YPt2Sn (P63/mmc), -3% uniaxial strain along [1-100] | r²SCAN | lattice constant a 4.443 Å | lattice constant c 9.180 Å | density 12.38 g/cm³ | mean distance to the nearest neighbour 2.753 Å | shortest distance from Y to its first shell of neighbours 2.940 Å | longest distance from Y to its first shell of neighbours 3.120 Å
ordered Ga$_{0.25}$Al$_{0.75}$P (Pmm2, orthorhombic), -0.75% biaxial strain parallel to (100) | GGA-PBEsol | lattice constant a 3.885 Å | lattice constant b 7.673 Å | lattice constant c 5.415 Å | density 2.825 g/cm³ | mean distance to the nearest neighbour 2.353 Å | shortest distance from Ga to its first shell of neighbours 2.350 Å
ErZrBi (P4/nmm, tetragonal), external pressure of 3 GPa | GGA-PBEsol | lattice constant a 4.341 Å | lattice constant c 8.057 Å | density 10.22 g/cm³ | mean distance to the nearest neighbour 3.088 Å | shortest distance from Er to its first shell of neighbours 3.114 Å | longest distance from Er to its first shell of neighbours 3.470 Å
Ta7W (Cmmm), -2% uniaxial strain along [100] | r²SCAN | lattice constant a 6.447 Å | lattice constant b 13.28 Å | lattice constant c 3.308 Å | density 17.00 g/cm³ | mean distance to the nearest neighbour 2.824 Å | shortest distance from W to its first shell of neighbours 2.803 Å
BeCaO$_{2}$ (I$\bar{4}$2d, tetragonal) | HSE06 | lattice constant a 5.013 Å | lattice constant c 6.472 Å | density 3.311 g/cm³ | mean distance to the nearest neighbour 1.828 Å | shortest distance from Be to its first shell of neighbours 1.668 Å | longest distance from Be to its first shell of neighbours 1.668 Å
UFeGa (P$\bar{6}$2m, hexagonal), uniaxial strain ∥ [0001]: +1.6% | GGA-PBEsol | lattice constant a 6.391 Å | lattice constant c 3.979 Å | density 12.87 g/cm³ | mean distance to the nearest neighbour 2.569 Å | shortest distance from Fe to its first shell of neighbours 2.497 Å | longest distance from Fe to its first shell of neighbours 2.756 Å; vs lab value: unstrained UFeGa (Fe2P type, P-62m): a = 6.731 Å
Ni$_{3}$HgAlGa (Pmmm, orthorhombic), +1% biaxial strain parallel to (001) | r²SCAN | lattice constant a 2.965 Å | lattice constant b 5.810 Å | lattice constant c 9.114 Å | density 10.01 g/cm³ | mean distance to the nearest neighbour 2.507 Å | shortest distance from Ga to its first shell of neighbours 2.438 Å
La$_{2}$Pt$_{4}$InSi$_{3}$ (P$\bar{4}$m2, tetragonal) | r²SCAN | lattice constant a 4.335 Å | lattice constant c 10.29 Å | density 10.80 g/cm³ | mean distance to the nearest neighbour 2.636 Å | shortest distance from In to its first shell of neighbours 2.640 Å | longest distance from In to its first shell of neighbours 2.640 Å